DFT results

| Compound | Space group | Case | Functional | Remark | Near-Fermi-level density of states (DOS, window half-width ≈ 0.4 eV) [states/eV per atom] |
|---|---|---|---|---|---|
| NbS2 | - | neutral S vacancy in a sheet, 36-atom cell | PBEsol | - | 0.563 |
| MoB | I41/amd | (110) surface, 4.4 Å film | r²SCAN | - | 0.458 |
| D022 Al<sub>3</sub>V | I4/mmm, No. 139 | Ge on the Al site (site 2 of 2), 1 out of 27 | optB88-vdW | - | 0.272 |
| Ni3Al4 | R-3m | Au substituting for Ni (next to 3 Al and 9 Ni), 8.33% Au | r²SCAN | - | 0.520 |
| beta-Nb2N | P-31m | neutral N vacancy (site 2 of 2), 27-atom cell | PBEsol | - | 0.510 |
| Hg<sub>6</sub>ScZr | P-6m2, No. 187 | neutral Sc-on-Hg antisite defect (site 1 of 2), 24-site supercell | PBEsol | - | 0.599 |
| AuSb<sub>2</sub> | Pa-3, No. 205 | Pb on the Sb site, 1 out of 16 | PBE | - | 0.446 |
| Si2CGe | P3m1 | neutral C vacancy (site 1 of 2), 32-atom cell | PBE | doubtful | 0.206 |